{"formula": "O-vacancy defect near the HfO2(100) (orthorhombic)/SiO2 (amorphous) interface", "case": "site bonded to 2 Hf and 1 Si, 0.3 Å on the orthorhombic HfO2 side of interface 2", "xc": "HISS", "remark": "one site in one model; shallow levels aren't counted; the defect moves or rebonds away from this site", "stable charge with the Fermi level at the VBM of orthorhombic HfO2 [e]": 2, "stable charge with the Fermi level at the CBM of orthorhombic HfO2 [e]": -2}